Q: What does B3LYP-D4/C-PCM with no outer waters give for [Hf(C<sub>2</sub>H<sub>5</sub>O<sub>7</sub>P<sub>2</sub>)(OH)(H<sub>2</sub>O)<sub>3</sub>] dissolved in water (pentagonal bipyramidal, singlet, ligand bound by 3 phosphoryl O, protonated at alcohol O and phosphoryl O; ligand, in any protonation state: 1-hydroxyethane-1,1-diphosphonate)?
A: The shortest bond length from Hf to the ligand's phosphoryl O is 2.160 Å, the longest bond length from Hf to the ligand's phosphoryl O is 2.188 Å, the length of the Hf–O(H) bond is 1.942 angstrom, the shortest Hf–O(water) distance is 2.256 angstrom and the d<sub>max</sub>(Hf–OH2) is 2.283 angstrom.